Computed values

gas-phase reaction Ru(C2H5)Cp(CO) + Si(OH)(CH3)(OSiH3)2 → RuH(OSi(CH3)(OSiH3)2)(C2H5)Cp(CO), second reactant: a molecular model of a silanol beside a methyl; surface modeled: a low-k organosilicate by ωB97X-D3(BJ) (remark: a species has a lower, rearranged form) -> q_Hirshfeld(Ru) in the product 0.45 e
a free-standing (011) film of 8 cation layers cut from polar orthorhombic (Pca21) HfO2, polar axis c, with 3 H2O taken up on each face per 37 Å² cell by r2SCAN+rVV10 (remark: not checked against measurements; sensitive to the arrangement of H; the k-mesh can miss a band edge) -> ionization potential E_vac − E_VBM at the positively polarized surface 4.46 eV, ionization energy (IE) at the face with negative polarization charge 6.97 eV, electron affinity E_vac − E_C on the side with positive bound polarization charge 1.36 eV, electron affinity χ of the negatively poled surface 3.87 eV, computed energy gap (counting any surface states) 3.1 eV
alpha-tin monoxide [P4/nmm], arsenic at an interstitial site by r2SCAN+rVV10 -> Bader charge on As for defect charge state q = 0 -0.77 e, Bader charge on As for defect charge state q = -1 -0.95 e
5-atom Au cluster on α-cristobalite SiO2(101) at 4.9 F nm⁻², most favorable adsorption geometry found, cluster unreacted with the surface by DFT-PBEsol (remark: the same calculation in r2SCAN+rVV10 missed its lab check; the flat form isn't level) -> binding energy per atom relative to isolated adatoms (positive = bound) 1.88 eV, adatom detachment energy (one atom, final state an isolated adatom) 2.42 eV, per-atom energy with the bulk metal as zero 1.74 eV, energy released per atom on forming the adsorbed cluster from free gas-phase atoms (positive if exothermic) 1.99 eV, E_3 + E_2 − E_N (adsorbed clusters, N the total number of atoms) 2.47 eV
decomposition of surface-bound C2H6 to surface-bound C2H5 and hydrogen adatom on Ru(10-15) by harmonic transition-state theory on RPBE//rev-vdW-DF2 -> log10(k_rev/s⁻¹) at 300 °C, per site at unit coverages 5.8, log₁₀ of the surface reaction probability per collision from the gas phase at 300 °C -8.3
bcc Mo(100) with 3.8 Cl atoms per nm², deposited at random and annealed, mean of 2 samples, 159 Å² surface cell by r2SCAN + Boltzmann transport (remark: this method missed its lab check; the bare face reconstructs in this cell) -> diffuse scattering fraction 1 - p (0 for specular scattering) 0.746, Δρ·d per surface, thick-film limit 9.54 μΩ cm nm
a regular O atom near the interface of amorphous Al2O3 on amorphous InGaZnO4, 3.9 Å into the amorphous InGaZnO4 from interface 2, total charge +1, reaction: O-H → H on another O, sought towards the channel's middle by HISS + transition-state theory with a kT/h prefactor (remark: one path at one site in one model; may include a change elsewhere in the stack; the products have a lower arrangement; not checked against measurements) -> log10 k_r (s⁻¹, ZPE-corrected, T = 125 °C) 3.7, log10 k_r (s⁻¹, ZPE-corrected, T = 400 °C) 7.7
gaseous CHF2CF2CH2F⁻, doublet, in loosely held pieces, anion of: 1,1,2,2,3-pentafluoropropane by ωB97X-D3(BJ) (remark: the ion is at best metastable) -> minimum C-F distance 1.380 Å, minimum C-H distance 1.084 Å, shortest C-C distance 1.474 Å
surface reaction CH2CHCCH_ads → CH2CHCC_ads + H_ads on CoAl(110), Al/Co termination by optB88-vdW//rev-vdW-DF2 (remark: not checked against measurements) -> reaction energy E_rxn, non-interacting separate adsorbates 0.01 eV
wurtzite-phase AlN (0001) layer between two grounded Ti-terminated TiN (111) contacts, t_FE = 12 cation layers, TiN (rock salt) strained to the FE, abrupt interfaces, single domain by RPBE on r2SCAN+rVV10 geometries (remark: the same calculation in r2SCAN+rVV10 missed its lab check; sensitive to spin; includes any change in the interface's bonding) -> ferroelectric modulation of the electron barrier height (polarisation away from minus towards the electrode) -0.33 eV
gas-phase reaction LaCp3(NH2Me) → LaCp3 + MeNH2 by CCSD(T)//PBE0-D3(BJ) (remark: not checked against measurements) -> bond-breaking enthalpy at 298 K 87.4 kJ mol⁻¹
the second intermediate in the aqueous cleavage of the Nb-O bond of NbO(OH)2-ONbO(OH)2 (a cluster model of Nb2O5) by HF2⁻, 3 further explicit waters, etchant at 1 mol/L, a path on which the metal first binds the new group; at this point: with the bond whole and a new group other than water on the metal by B3LYP-D4/C-PCM -> r(Nb–O_leaving) 1.947 Å
SnO2 (tetragonal, P42/mnm) with 3.12% S occupancy of the O site (1.7×10²¹ cm⁻³), periodic array of neutral dopants, at the undoped r2SCAN lattice, site symmetry m by DFT-r2SCAN (remark: not checked against measurements; another form is close in energy, and other methods may prefer it) -> ⟨d_NN⟩ around S 2.328 Å, distance from S to its closest neighboring atom 2.311 Å, d_max(S–NN) 2.337 Å, magnitude of the S off-centring from the lattice site 0.48 Å, avg. NN bond length of the replaced host atom (undoped) 2.064 Å, mean lattice strain Δa/a on cell relaxation 0.735 %
an isolated pair of neutral Ne and Co atoms, lowest electronic state found, spin-unrestricted by scalar-relativistic MP2 (remark: unlike r2SCAN's) -> number of spin-up minus spin-down electrons with the atoms 1.5 Å apart 1
e + HfCl2 → Cl + HfCl+ + 2e (dissociative ionization, gas phase) by B2GP-PLYP-D3(BJ)//ωB97X-D3(BJ) (remark: not checked against measurements; spin-contaminated) -> reaction threshold energy from thermochemistry at 0 K 12.21 eV
dihafnium silicide (Hf2Si) [I4/mcm], paired Hf and Si vacancies by RPBE + transition-state theory with r2SCAN vibrations (remark: the same calculation in r2SCAN missed its lab check on diffusion in compounds) -> log10 D_d ∥ c (defect diffusivity in cm²/s, T = 300 °C) -9.9
Si(111):Br, reaction H(g) + Br* → HBr(g) (abstraction by a radical) at a surface Si atom, lateral cell area of 1.15 nm² by RPBE//r2SCAN+rVV10 (remark: r2SCAN+rVV10 missed its lab check on barriers; a structure isn't fully relaxed; its electronic state is in doubt) -> energy barrier measured from the adsorbed state -0.04 eV, transition-state energy relative to the separated reactants -0.38 eV, energy barrier of the reverse surface reaction, from adsorbed products 0.44 eV
B2 ScAg [Pm-3m], (111) top surface, current along [10-1], single crystal with fully diffuse surfaces by r2SCAN + a Boltzmann size-effect model (remark: not checked against measurements; its bulk resistivity comes from a calculation that missed its lab check) -> resistivity at 295 K for a film thickness of 5 nm 31.9 micro-ohm cm, resistivity at 295 K for a film thickness of 10 nm 25.1 micro-ohm cm, resistivity at 295 K for a film thickness of 20 nm 21.9 micro-ohm cm
slab model of the tetragonal ZrO2 (110) surface (P42/nmc, free-standing, 6 cation layers), 1 adsorbed HF per face per 26 Å² surface unit cell, indices based on a 3.6 × 3.6 × 5.2 Å unit cell by HSE06 on r2SCAN+rVV10 geometries (remark: not checked against measurements) -> relative energy of the parent bulk polymorph, referenced to bulk monoclinic P21/c 95.3 meV per cation
pristine (001) facet of C54-type TiSi2, surface Ti atom (bonded to H and 8 Si, and to C and Al of the adsorbate; 0.1 Å above the adsorbate-free surface's top heavy atom) beside intact adsorbed AlMe2(OiPr), surface coverage 0.64 nm⁻² by r2SCAN ΔSCF on r2SCAN+rVV10 geometries (remark: its lab check passed, but had no case like this; the thin slab distorts; the surface is metastable, as it has a lower form; its calibration, in a metal, may not carry over; a bond of the surface opens) -> titanium 2p3/2 electron binding energy below the Fermi level after calibration against a single experimental peak 454.04 eV
gas-phase reaction SiH3(NSi2H6) → SiH2 + disilazane, NSi2H6: disilylamido by PBE0-D3(BJ) (remark: not checked against measurements; the saddle lies below the separated products) -> Δ‡H at 298 K (one step) 281.0 kJ mol⁻¹, entropy of activation at 298 K and 1 bar (one step) 2 J/(mol K)
wurtzite GaN [P63mc], interstitial H by r2SCAN with HSE06 band edges (remark: the host's gap may be too narrow) -> (+/-) CTL above the VBM 2.75 eV, (+/-) CTL below the CBM 0.46 eV
cobalt (Co) [Fm-3m], unsupported (111) film with a thickness of 1 nm, made, 5 ML, T = 300 K, I ∥ [10-1] by r2SCAN on rescaled PBEsol geometries (remark: not checked against measurements; a lower magnetic state may have been missed) -> width-normalized ballistic conductance at ΔE_F = -0.2 eV 15.5 G₀/nm, width-normalized ballistic conductance at ΔE_F = -0.1 eV 15.4 G₀/nm, width-normalized ballistic conductance at ΔE_F = +0.1 eV 15.7 G₀/nm, width-normalized ballistic conductance at ΔE_F = +0.2 eV 15.5 G₀/nm
the gas-phase reaction Al(CH3CH(CH2)CH3)2(N(CH3)2) → Al(CH3CH(CH2)CH3)(N(CH3)2)(CH3) + CH3CHCH2 by rev-vdW-DF2//PBE0-D3(BJ) (remark: the same calculation in ωB97M-V missed its lab check on main-group barriers) -> one-step enthalpy of activation, 298 K 155.8 kJ mol⁻¹